CdNiPtO$_4$ (P4$_1$22, no. 91), temperature: 300, grain: 50, mass of: Cd, mass: 200.6 | Boltzmann equation in r2SCAN+U, with Cd's mass set to 200.6 (remark: without scattering by spins) | average lattice thermal conductivity at 300 K (BTE, r2SCAN+U) with the atomic mass of one element changed 10.79 W m⁻¹ K⁻¹ | largest principal value of the r2SCAN+U BTE lattice thermal conductivity tensor at 300 K after mass substitution on one element 12.14 W m⁻¹ K⁻¹ | κ$_{lat}$ along the lowest-conductivity axis (T = 300 K, BTE, r²SCAN+U, mass of one atomic species changed) 10.11 W m⁻¹ K⁻¹ | ratio of κ$_{ph}$ in the most conductive direction to that in the least conductive at 300 K with one element assigned a different mass (BTE, r2SCAN with Hubbard U) 1.20 | r2SCAN+U BTE mean phonon thermal conductivity κ$_{ph}$ at 300 K with no isotope disorder and the mass of one element substituted 11.02 W m⁻¹ K⁻¹ | lattice thermal conductivity along the a axis at 300 K from the Boltzmann transport equation using r²SCAN+U, with the mass of one element altered 10.11 W m⁻¹ K⁻¹